Simulation summary

r2SCAN run on Sr2Cu4GaGe3 (space group P-4m2) finished: reflectance (450 nm) = 31 %, reflectance (550 nm) = 61 %, reflectance (633 nm) = 66 %, reflectance (650 nm) = 66 %
r2SCAN run on Mg4Ga2Sn3 (space group P-1) finished: reflectance (450 nm) = 72 %, reflectance (550 nm) = 70 %, reflectance (633 nm) = 69 %, reflectance (650 nm) = 69 %